Simulation summary

intermetallic HfCuAl (P6̄m2, no. 187) / PBEsol (remark: without LO-TO splitting) / ω_max(Γ): 355 cm^-1
Zn₄MgSe₂Te₃ (R3m, no. 160), -1% [11̄00] uniaxial strain / PBEsol (remark: without LO-TO splitting) / ω_max(Γ): 303 cm^-1
strontium calcium antimonide (SrCaSb) (I4/mmm, no. 139) / BEEF-vdW (remark: without LO-TO splitting) / ω_max(Γ): 206 cm^-1
LaRhPoO6 (P312) / PET-MAD-S 1.6 (machine-learned potential) (remark: without LO-TO splitting) / ω_max(Γ): 630 cm^-1